Computed values

Compound, System, Method, Remark, Stable charge state at the VBM of Si0.75Ge0.25 [e], Stable charge state at the CBM of Si0.75Ge0.25 [e]
Si vacancy with added 2 H near the interface of pseudomorphic Si0.75Ge0.25 on Si(001), 3.4 Å on the silicon side of interface no. 1, TASK, one site in one model; shallow levels aren't counted, 0.00, -1